Computed values

According to DFT (r2SCAN), monoclinic Ca₃UP₄ in P2/c has a first-neighbor distance r(U–P) of 2.63 Å and a first-neighbor distance r(Ca–P) of 2.85 Å. According to r2SCAN+U+rVV10, monoclinic CrSiF₆·4H₂O in P2₁/c has a shear modulus of 14.7 GPa, an E-modulus of 37.7 GPa, a Poisson's ratio ν of 0.28, a mass density of 2.50 g/cm^3, a bulk modulus B of 25.8 GPa and a universal elastic anisotropy (AU) of 2.7. At the DFT (r2SCAN) level, monoclinic Ag₈TeSe₂ in Cm shows an Ag 4d partial density of states at the Fermi level per eV per Ag atom of 0.015, a Te 5s partial density of states at the Fermi level per eV per Te atom of 0.002, a Te 5p partial density of states at the Fermi level per eV per Te atom of 0.19 and a Se 4p partial density of states at the Fermi level per eV per Se atom of 0.080. According to hybrid DFT (HSE06), monoclinic MnGa₂Br₈ in C2/m has a largest unsigned sphere-projected magnetic moment among manganese sites of 4.56 μB. At the hybrid DFT (HSE06) level, trigonal MgMn₆Nb₄O₁₈ in P3 shows a theoretical minimum vertical gap between the valence and conduction bands of 1.35 eV. At the DFT (r2SCAN) level, La2Ru2GaSn in Cm shows an optical absorption per unit volume of a small spherical particle in water between 400 and 700 nm of 14 μm²/μm³ and an optical absorption per unit volume of a small spherical particle in water between 700 and 1350 nm of 5.8 μm²/μm³. According to DFT (r2SCAN), SrY(BO3)2 in R-3 has a stiffness coefficient c15 of -6.2 GPa. At the DFT (r2SCAN) level, BaFe8As4 in I4/m shows an arsenic 4p occupation number per atom of 4.2 and an As 4p-band center vs. EF (occupied states) of -4.14 eV. At the r2SCAN+U+rVV10 level, trigonal KBiNiBr₆ in P312 shows a conduction-band effective mass parallel to the ab plane of 18 m0 and a conduction-band effective mass along c of 15 m0. According to DFT (r2SCAN), monoclinic Ni₄ZnIn in C2/m has a ρλ product along the least favorable axis of 9.70 ×10⁻¹⁶ Ω m². According to DFT (r2SCAN), triclinic AgScCr₂O₈·2H₂O in P1̄ has an electron m* at 11° relative to the a axis of 2.1 m0, a conduction-band effective mass at 11° from [011] of 7.5 m0 and a conduction-band effective mass at 24° from [011̄] of 13 m0. At the r2SCAN+rVV10 level, monoclinic TbDyCl₃ in C2/m shows a first-neighbor distance r(Tb–Cl) of 2.70 Å and a first-neighbor distance r(Dy–Cl) of 2.73 Å. According to r2SCAN+rVV10, tetragonal YSnSe in P4/nmm has a volume per atom of 25.1 Å³/atom. At the DFT (r2SCAN) level, orthorhombic RuRhPt in Imm2 shows a bare Drude plasma energy of 6.89 eV, a smallest principal Drude plasma energy ħω_p of 6.48 eV, a negative of the ratio of the real to the imaginary part of the permittivity at 633 nm of 0.84, a solar absorptance αs (opaque) of 19 %, a T_lum (film thickness 10 nm) of 9 % and a width of the photon-energy range with hyperbolic dispersion of 0.00 eV. At the DFT (r2SCAN) level, cubic Ni₈RhS₈ in Fm3̄m shows a bare Drude plasma energy of 2.68 eV, an energy of the lowest-lying plasmon of 4.20 eV, a transparency window width above the plasmon energy of 0.27 eV, a negative of the ratio of the real to the imaginary part of the permittivity at 633 nm of 0.04, a solar absorptance αs (opaque) of 44 % and a T_lum (film thickness 10 nm) of 26 %. According to DFT (r2SCAN), LiHf(CO3)(PO4) in Pmn21 has an oxygen 2p occupation number per atom of 4.9 and a centre of gravity of the occupied O 2p states with respect to the top of the valence band of -2.91 eV.